Computed values

PET-OMat-S (machine-learned potential) predicts that Er3PbB in Pm-3m has a longitudinal sound velocity vl (polycrystalline) of 3.789 km s⁻¹, a S-wave velocity of the polycrystalline material of 2.392 km s⁻¹ and a θD from elastic constants of 268.9 K.
HISS predicts that LaIr2Zn2 in I4/mmm (+1.8% shear strain between [100] and [001]) has a calculated bandgap energy of 0.00 eV.
r²SCAN predicts that ordered Ba0.5Ca0.5PdSi in P4mm has a mean density of states in a window of roughly ±0.2 eV centred on EF of 0.640 states/eV per atom.
LDA predicts that NaCdF3 in R3c (on the lattice of NaHgF3) (remark: doubtful: it relaxed to a cell whose proportions differ from the given one's by over 8%) has an elastic constant C33 of 59.09 GPa, an elastic constant C44 of 15.25 GPa, a ν_VRH of 0.356, a longitudinal sound velocity vl (polycrystalline) of 4.214 km s⁻¹, a S-wave velocity of the polycrystalline material of 1.994 km s⁻¹ and a θD from elastic constants of 282.6 K.
rev-vdW-DF2 predicts that PtSe2 in P21/c has a bulk modulus B0 of 41 GPa.
evGW0@r²SCAN predicts that K2S3 in Cmc21 has a calculated lowest direct bandgap of 3.510 eV.
AM05 gives Rb2LiNiF6 in Fm-3m (spins ferromagnetic) (remark: doubtful: it includes the strain energy of another functional's geometry) an E_f of -2.46 eV per atom.
SevenNet-l3i5 (machine-learned potential) predicts that Sc3IrO6 in R-3 has a bulk modulus B0 of 179 GPa.
BEEF-vdW predicts that ordered Mg0.625Hg0.375 in Cmmm (remark: doubtful: it includes the strain energy of another functional's geometry) has an E_f of -0.07 eV per atom. Experiment gives Mg5Hg3 (P63/mcm) a formation enthalpy of -217 kJ/mol (298 K, Knudsen effusion mass spectrometry).
BEEF-vdW predicts that YPt2Ni in P4/mmm has a mean density of states in a window of roughly ±0.2 eV centred on EF of 0.778 states/eV per atom, an average band velocity magnitude at EF of 3.182 10⁵ m/s, a near-EF spin polarization of -48.82 %, a Hill shear modulus of 65.49 GPa, an isotropic Young's modulus in the Voigt–Reuss–Hill (VRH) scheme of 170.3 GPa and an elastic constant C11 of 202.1 GPa.
rVV10 predicts that C14H12N2S4 in P-1 (at 2 GPa) has a calculated lowest direct bandgap of 0.680 eV.
sX-LDA predicts that ordered FrNa0.5Li0.5Se in P-4m2 has a photon energy at which the absorption coefficient reaches 10 μm⁻¹ of 3.388 eV, an optical reflectivity at a wavelength of 589 nm of 15.57 %, an optical constant n at 589 nm of 2.303, an optical extinction coefficient at a wavelength of 589 nm of 0.000, an optical constant n at 193 nm of 1.549 and an optical extinction coefficient at a wavelength of 193 nm of 1.312.
GGA-PBEsol gives Fe6SnGe in P4/mmm an E_f of -0.03 eV per atom.
r²SCAN0 predicts that palmierite-type Ba3Nb2O8 has a calculated bandgap energy of 7.24 eV.
r²SCAN+D3(BJ) gives β-O in R-3m a calculated bandgap energy of 2.70 eV.
r²SCAN predicts that ErAuAg in I4mm has a net magnetization of 0.96 Bohr magnetons per atom.